Calculated properties

In$_{3}$AlSb$_{4}$ (space group P$\bar{1}$, #2), neutral Sb vacancy (next to 2 Al and 4 In), 32 atoms/cell by DFT (r2SCAN) => mean outward shift of the defect site's first shell of neighbours 0.227 Å, largest shift of a host atom 0.318 Å
Rb$_{2}$As$_{3}$ (space group Fmmm, #69), neutral Rb vacancy (8-fold site), 30 atoms/cell by DFT (r2SCAN) => mean outward shift of the defect site's first shell of neighbours 0.052 Å, largest shift of a host atom 0.207 Å
Ag$_{5}$Al$_{3}$ (space group P$\bar{4}$m2, #115), neutral Ag vacancy (site 3 of 4), 32 atoms/cell by DFT (r2SCAN) => mean outward shift of the defect site's first shell of neighbours -0.060 Å, largest shift of a host atom 0.131 Å
Si$_{4}$Ge$_{3}$Sn (space group Cmm2, #35), neutral Si vacancy (next to 2 Ge and 2 Si), 32 atoms/cell by DFT (r2SCAN) => mean outward shift of the defect site's first shell of neighbours -0.240 Å, largest shift of a host atom 0.500 Å
MnFePtNi (space group Imm2, #44), neutral Ni-on-Mn antisite defect, 32 atoms/cell by DFT (PBEsol) => mean outward shift of the defect site's first shell of neighbours -0.007 Å, largest shift of a host atom 0.035 Å
Hf$_{2}$TaSe$_{3}$Te$_{3}$ (space group Cm, #8), neutral Te vacancy (next to 2 Hf and 1 Ta), 27 atoms/cell by r²SCAN+D3(BJ) => mean outward shift of the defect site's first shell of neighbours 0.343 Å, largest shift of a host atom 0.464 Å
Ti$_{3}$Pt$_{3}$GeSi$_{2}$ (space group Imm2, #44), neutral Ti vacancy (site 2 of 2), 36 atoms/cell by DFT (r2SCAN) => mean outward shift of the defect site's first shell of neighbours -0.055 Å, largest shift of a host atom 0.084 Å
YAu2GaAl (space group P4/nmm), neutral Al vacancy, 30-atom cell by DFT (r2SCAN) => mean outward shift of the defect site's first shell of neighbours -0.116 Å, largest shift of a host atom 0.119 Å
Zr$_{4}$GaPN$_{2}$ (space group P$\bar{6}$m2, #187), neutral Ga-on-N antisite defect, 32 atoms/cell by DFT (r2SCAN) => mean outward shift of the defect site's first shell of neighbours 0.181 Å, largest shift of a host atom 0.218 Å
SnGe (space group R3m, #160), neutral Ge vacancy (site 1 of 4), 32 atoms/cell by DFT (r2SCAN) => mean outward shift of the defect site's first shell of neighbours -0.204 Å, largest shift of a host atom 0.453 Å
SrSnS$_{2}$F (space group P4/nmm, #129), neutral Sr vacancy, 40 atoms/cell by DFT (r2SCAN) => mean outward shift of the defect site's first shell of neighbours 0.234 Å, largest shift of a host atom 0.253 Å
BaPd$_{2}$SnSb (space group P4/nmm, #129), neutral Ba vacancy, 30 atoms/cell by DFT (r2SCAN) => mean outward shift of the defect site's first shell of neighbours -0.026 Å, largest shift of a host atom 0.076 Å
ZrAuInSn (space group Pmmm), neutral In vacancy, 32-atom cell by DFT (r2SCAN) => mean outward shift of the defect site's first shell of neighbours -0.080 Å, largest shift of a host atom 0.317 Å
UGeTe (space group I4/mmm, #139), neutral Te vacancy, 30 atoms/cell by DFT (PBEsol) => mean outward shift of the defect site's first shell of neighbours -0.012 Å, largest shift of a host atom 0.136 Å
Na$_{2}$MnGeO$_{4}$ (space group Pc, #7), neutral Na vacancy (site 1 of 2), 32 atoms/cell by DFT (r2SCAN) => mean outward shift of the defect site's first shell of neighbours 0.214 Å, largest shift of a host atom 0.323 Å
W₃ReS₂Se₆ (space group Pm), neutral tungsten-site vacancy (site 1 of 3), supercell of 24 atoms by r²SCAN+rVV10 => mean outward shift of the defect site's first shell of neighbours -0.006 Å, largest shift of a host atom 0.412 Å
CrIr$_{2}$Rh (space group I$\bar{4}$m2, #119), neutral Ir vacancy (site 1 of 2), 32 atoms/cell by DFT (r2SCAN) => mean outward shift of the defect site's first shell of neighbours 0.007 Å, largest shift of a host atom 0.044 Å
MnTi$_{2}$O$_{4}$ (space group I4$_{1}$/amd, #141), neutral Mn vacancy, 28 atoms/cell by DFT (PBEsol) => mean outward shift of the defect site's first shell of neighbours 0.094 Å, largest shift of a host atom 0.095 Å
Ba3LaFe2O9 (space group P-3m1), neutral La-on-Ba antisite (12-fold site), 30-atom cell by DFT (PBEsol) => mean outward shift of the defect site's first shell of neighbours -0.059 Å, largest shift of a host atom 0.295 Å
Ti2MoAl5 (space group P4/mmm), neutral Mo-on-Ti antisite (site 2 of 2), 32-atom cell by DFT (r2SCAN) => mean outward shift of the defect site's first shell of neighbours -0.028 Å, largest shift of a host atom 0.100 Å
BaCa$_{3}$Al$_{8}$ (space group Cm, #8), neutral Al vacancy (site 1 of 6), 36 atoms/cell by DFT (r2SCAN) => mean outward shift of the defect site's first shell of neighbours 0.093 Å, largest shift of a host atom 0.198 Å
Pb$_{3}$CdSn$_{3}$Te$_{7}$ (space group P1, #1), neutral Cd-on-Te antisite defect (site 4 of 7), 28 atoms/cell by DFT (r2SCAN) => mean outward shift of the defect site's first shell of neighbours -0.074 Å, largest shift of a host atom 0.140 Å
Pb$_{3}$SnSSe$_{3}$ (space group Amm2, #38), neutral S-on-Sn antisite defect, 32 atoms/cell by DFT (r2SCAN) => mean outward shift of the defect site's first shell of neighbours 0.048 Å, largest shift of a host atom 0.364 Å
Pd$_{2}$CuAl$_{3}$ (space group P$\bar{3}$m1, #164), neutral Al vacancy (14-fold site), 36 atoms/cell by DFT (PBEsol) => mean outward shift of the defect site's first shell of neighbours -0.043 Å, largest shift of a host atom 0.194 Å
La$_{4}$SbTe$_{7}$ (space group P$\bar{4}$m2, #115), neutral Te vacancy (site 5 of 5), 24 atoms/cell by DFT (r2SCAN) => mean outward shift of the defect site's first shell of neighbours 0.051 Å, largest shift of a host atom 0.148 Å
Sr2ZrSnO6 (space group C2/m), neutral Sr vacancy, 30-atom cell by DFT (r2SCAN) => mean outward shift of the defect site's first shell of neighbours 0.257 Å, largest shift of a host atom 0.283 Å
In$_{2}$B$_{2}$As$_{3}$Sb (space group Cm, #8), neutral In vacancy (next to 2 As and 2 Sb), 48 atoms/cell by DFT (r2SCAN) => mean outward shift of the defect site's first shell of neighbours -0.341 Å, largest shift of a host atom 0.469 Å
Mg$_{3}$Y$_{2}$ (space group P4/mmm, #123), neutral Y vacancy (8-fold site), 40 atoms/cell by DFT (r2SCAN) => mean outward shift of the defect site's first shell of neighbours -0.214 Å, largest shift of a host atom 0.248 Å
ScMn6GaGe5 (space group P-6m2), neutral Mn-on-Ge antisite (site 3 of 4), 39-atom cell by DFT (r2SCAN) => mean outward shift of the defect site's first shell of neighbours 0.089 Å, largest shift of a host atom 0.110 Å
Cs$_{4}$Sb$_{2}$O$_{5}$ (space group Cm, #8), neutral O vacancy (3-fold site), 44 atoms/cell by DFT (PBEsol) => mean outward shift of the defect site's first shell of neighbours -0.287 Å, largest shift of a host atom 0.461 Å
RbPd$_{2}$F$_{5}$ (space group Imma, #74), neutral Rb vacancy, 32 atoms/cell by DFT (r2SCAN) => mean outward shift of the defect site's first shell of neighbours 0.071 Å, largest shift of a host atom 1.010 Å
NiBiSe (space group P2$_{1}$3, #198), neutral Se-on-Bi antisite defect, 24 atoms/cell by DFT (r2SCAN) => mean outward shift of the defect site's first shell of neighbours -0.166 Å, largest shift of a host atom 0.194 Å